## La2Co2Br [P-6m2]
r2SCAN meta-GGA results
reflectance (450 nm): 42 %
reflectance (550 nm): 48 %
reflectance (633 nm): 43 %
reflectance (650 nm): 41 %

## Sr6Ge2ON [Fm-3m, cubic]
r2SCAN+rVV10 results
reflectance (450 nm): 32 %
reflectance (550 nm): 29 %
reflectance (633 nm): 24 %
reflectance (650 nm): 23 %

## intermetallic PdPt2Al2 [P4/mbm, tetragonal]
r2SCAN meta-GGA results
reflectance (450 nm): 48 %
reflectance (550 nm): 48 %
reflectance (633 nm): 59 %
reflectance (650 nm): 60 %

## intermetallic Ba2RhCuGa6 [R-3m, rhombohedral]
r2SCAN meta-GGA results
reflectance (450 nm): 56 %
reflectance (550 nm): 59 %
reflectance (633 nm): 57 %
reflectance (650 nm): 56 %

## intermetallic Sc2PtGa [P2_1/m, monoclinic]
r2SCAN meta-GGA results
reflectance (450 nm): 42 %
reflectance (550 nm): 49 %
reflectance (633 nm): 57 %
reflectance (650 nm): 58 %

## tungsten boride (W3B2) [P4/mbm, tetragonal]
r2SCAN meta-GGA results
reflectance (450 nm): 54 %
reflectance (550 nm): 63 %
reflectance (633 nm): 70 %
reflectance (650 nm): 71 %

## La3Ru2 [R-3c]
r2SCAN meta-GGA results
reflectance (450 nm): 54 %
reflectance (550 nm): 54 %
reflectance (633 nm): 53 %
reflectance (650 nm): 53 %

## intermetallic NbFe2Ir [P4/mmm, tetragonal]
r2SCAN meta-GGA results
reflectance (450 nm): 58 %
reflectance (550 nm): 61 %
reflectance (633 nm): 61 %
reflectance (650 nm): 61 %

## intermetallic Ba2Ag2In3 [C2/m, monoclinic]
r2SCAN meta-GGA results
reflectance (450 nm): 52 %
reflectance (550 nm): 55 %
reflectance (633 nm): 56 %
reflectance (650 nm): 57 %

## Hf3TiC4 [Cmmm]
r2SCAN meta-GGA results
reflectance (450 nm): 40 %
reflectance (550 nm): 43 %
reflectance (633 nm): 45 %
reflectance (650 nm): 46 %

## Y5Au4Zn [P4/mmm]
r2SCAN meta-GGA results
reflectance (450 nm): 36 %
reflectance (550 nm): 42 %
reflectance (633 nm): 47 %
reflectance (650 nm): 49 %

## scandium nickel antimonide (ScNiSb) [P6_3/mmc, hexagonal]
r2SCAN meta-GGA results
reflectance (450 nm): 41 %
reflectance (550 nm): 45 %
reflectance (633 nm): 46 %
reflectance (650 nm): 46 %

## Al6C3N2 [R-3m, rhombohedral]
r2SCAN meta-GGA results
reflectance (450 nm): 22 %
reflectance (550 nm): 21 %
reflectance (633 nm): 20 %
reflectance (650 nm): 20 %

## Y2MgZn4Al3 [P-4m2]
r2SCAN meta-GGA results
reflectance (450 nm): 52 %
reflectance (550 nm): 57 %
reflectance (633 nm): 58 %
reflectance (650 nm): 57 %

## Hf4GaC2 [Cmcm]
r2SCAN meta-GGA results
reflectance (450 nm): 42 %
reflectance (550 nm): 42 %
reflectance (633 nm): 43 %
reflectance (650 nm): 43 %

## intermetallic Pd4CuAgAu2 [P4/mmm, tetragonal]
r2SCAN meta-GGA results
reflectance (450 nm): 51 %
reflectance (550 nm): 58 %
reflectance (633 nm): 62 %
reflectance (650 nm): 62 %

## Heusler LuCu2In [Fm-3m]
r2SCAN meta-GGA results
reflectance (450 nm): 40 %
reflectance (550 nm): 55 %
reflectance (633 nm): 53 %
reflectance (650 nm): 54 %

## Sr2CaSiO [P4/mmm]
r2SCAN meta-GGA results
reflectance (450 nm): 36 %
reflectance (550 nm): 35 %
reflectance (633 nm): 34 %
reflectance (650 nm): 34 %

## palladium tin antimonide (Pd9SnSb2) [P4/mmm, tetragonal]
r2SCAN meta-GGA results
reflectance (450 nm): 62 %
reflectance (550 nm): 66 %
reflectance (633 nm): 67 %
reflectance (650 nm): 66 %

## NbV2B6 [P6/mmm]
r2SCAN meta-GGA results
reflectance (450 nm): 43 %
reflectance (550 nm): 57 %
reflectance (633 nm): 61 %
reflectance (650 nm): 62 %

## intermetallic YPd2Al5 [Immm, orthorhombic]
r2SCAN meta-GGA results
reflectance (450 nm): 63 %
reflectance (550 nm): 59 %
reflectance (633 nm): 55 %
reflectance (650 nm): 56 %

## Ba4YBi3O12 [Im-3m]
r2SCAN meta-GGA results
reflectance (450 nm): 16 %
reflectance (550 nm): 16 %
reflectance (633 nm): 15 %
reflectance (650 nm): 15 %

## CuAuSb3 [P-6c2]
r2SCAN meta-GGA results
reflectance (450 nm): 66 %
reflectance (550 nm): 76 %
reflectance (633 nm): 79 %
reflectance (650 nm): 80 %

## intermetallic Ta3Fe [Pm-3n, cubic]
r2SCAN meta-GGA results
reflectance (450 nm): 64 %
reflectance (550 nm): 66 %
reflectance (633 nm): 69 %
reflectance (650 nm): 69 %

## intermetallic SrYZn10 [Pmmm, orthorhombic]
r2SCAN meta-GGA results
reflectance (450 nm): 62 %
reflectance (550 nm): 57 %
reflectance (633 nm): 59 %
reflectance (650 nm): 59 %

## lanthanum palladium zinc silicide (LaPdZnSi2) [I-4m2, tetragonal]
r2SCAN meta-GGA results
reflectance (450 nm): 50 %
reflectance (550 nm): 46 %
reflectance (633 nm): 48 %
reflectance (650 nm): 49 %

## intermetallic Sr3Pd4Sn4 [Immm, orthorhombic]
r2SCAN meta-GGA results
reflectance (450 nm): 45 %
reflectance (550 nm): 53 %
reflectance (633 nm): 59 %
reflectance (650 nm): 59 %

## intermetallic YIrAl4 [Cmcm, orthorhombic]
r2SCAN meta-GGA results
reflectance (450 nm): 54 %
reflectance (550 nm): 56 %
reflectance (633 nm): 60 %
reflectance (650 nm): 60 %

## Hf4InC2P [P-6m2, hexagonal]
r2SCAN meta-GGA results
reflectance (450 nm): 41 %
reflectance (550 nm): 47 %
reflectance (633 nm): 50 %
reflectance (650 nm): 52 %

## intermetallic NiAgBi2 [P-3m1, trigonal]
r2SCAN meta-GGA results
reflectance (450 nm): 62 %
reflectance (550 nm): 60 %
reflectance (633 nm): 64 %
reflectance (650 nm): 64 %

## intermetallic Zr9W4Ni [P6_3/mmc, hexagonal]
r2SCAN meta-GGA results
reflectance (450 nm): 55 %
reflectance (550 nm): 57 %
reflectance (633 nm): 59 %
reflectance (650 nm): 61 %

## Ba2Pd5Si4 [Fmmm]
r2SCAN meta-GGA results
reflectance (450 nm): 35 %
reflectance (550 nm): 41 %
reflectance (633 nm): 46 %
reflectance (650 nm): 48 %